Crystal  Space group  Theory  Volume [Å³ per atom]
monoclinic Ag$_{7}$InSn$_{2}$  C2/m, no. 12  PET-OMat-S (machine-learned potential)  19.8
orthorhombic Cr$_{3}$Rh$_{5}$  Amm2, no. 38  SevenNet-l3i5 (machine-learned potential)  13.4
Mg2Cu3Si  P63/mmc  r2SCAN  14.0
monoclinic In$_{2}$Ga$_{2}$S$_{5}$Se  C2, no. 5  HSE06  20.7
rhombohedral TaCoNiSi$_{3}$  R3m, no. 160  MACE-MPA-0 (machine-learned potential)  14.3
tetragonal Pu$_{4}$O$_{4}$ICl$_{3}$  I4mm, no. 107  PBEsol  19.7
trigonal SrSbAsO$_{6}$  P312, no. 149  MACE-MPA-0 (machine-learned potential)  14.0
RbK2ReO4  I-4  LDA  17.9